DFT results

Task: estimate the r²SCAN+rVV10 result for InBiSb<sub>2</sub>Ga<sub>2</sub>Te<sub>9</sub> [Cm, no. 8] (remark: doubtful: it includes the strain energy of another functional's geometry).
Answer: mixing energy relative to Bi<sub>2</sub>Sb<sub>2</sub>Ga<sub>2</sub>Te<sub>9</sub> and In<sub>2</sub>Sb<sub>2</sub>Ga<sub>2</sub>Te<sub>9</sub> in the C2/m structure 15.30 meV per atom